Simulation summary

- 2H-aluminum nitride, defect pair of zirconium on the aluminum site and magnesium on the aluminum site, in its lowest form at each charge: HSE (remark: not checked against measurements) defect level E(0/-1) − Ev, hydrostatic strain with ΔV/V₀ = -1.5% 5.052 eV, defect level E(0/-1) − Ev, hydrostatic strain with ΔV/V₀ = +1.5% 4.992 eV, CTL (0/-1) referenced to the valence band edge, -2% in-plane biaxial strain on (001) 5.328 eV, CTL (0/-1) referenced to the valence band edge, +2% in-plane biaxial strain on (001) 4.736 eV, thermodynamic transition level (0/-1) relative to the valence band maximum, uniaxial stress along [100] giving -1% strain, energetically preferred orientation 5.072 eV, thermodynamic transition level (0/-1) relative to the valence band maximum, uniaxial stress along [100] giving +1% strain, energetically preferred orientation 4.969 eV
- alpha-Al2O3 (space group R-3c), Ga on Al's site next to Y on Al's site, in its lowest form at each charge: HSE (remark: not checked against measurements) defect level E(0/-2) − Ev, hydrostatic strain with ΔV/V₀ = -1.5% 7.509 eV, defect level E(0/-2) − Ev, hydrostatic strain with ΔV/V₀ = +1.5% 7.174 eV, CTL (0/-2) referenced to the valence band edge, -2% in-plane biaxial strain on (001) 7.606 eV, CTL (0/-2) referenced to the valence band edge, +2% in-plane biaxial strain on (001) 6.824 eV, thermodynamic transition level (0/-2) relative to the valence band maximum, uniaxial stress along [100] giving -1% strain, energetically preferred orientation 7.387 eV, thermodynamic transition level (0/-2) relative to the valence band maximum, uniaxial stress along [100] giving +1% strain, energetically preferred orientation 7.250 eV
- HfZrO4 (space group Pc), Sr on Hf's site next to a vacancy of O, an ordered alloy, in its lowest form at each charge: HSE (remark: the supercell may bias an open shell's anisotropy; not checked against measurements) defect level E(0/-1) − Ev, hydrostatic strain with ΔV/V₀ = -1.5% 4.244 eV, defect level E(0/-1) − Ev, hydrostatic strain with ΔV/V₀ = +1.5% 4.230 eV, CTL (0/-1) referenced to the valence band edge, -2% in-plane biaxial strain on (001) 4.300 eV, CTL (0/-1) referenced to the valence band edge, +2% in-plane biaxial strain on (001) 4.194 eV, Fermi level above EV at which the stable charge state changes between 0 and -1, at -1% strain under uniaxial stress along [100] 4.210 eV, Fermi level above EV at which the stable charge state changes between 0 and -1, at +1% strain under uniaxial stress along [100] 4.259 eV